Within rVV10, the calcium arsenide CaAs2 (C2/m) (remark: doubtful: it includes the strain energy of another functional's geometry) is found to have an energy relative to the P21/m structure of 102.3 meV/atom.